formula	symmetry	theory	remark	net magnetic moment μ [μ_B/atom]
CoCuMn2Se4	P-42m	r2SCAN-L	doubtful	0.8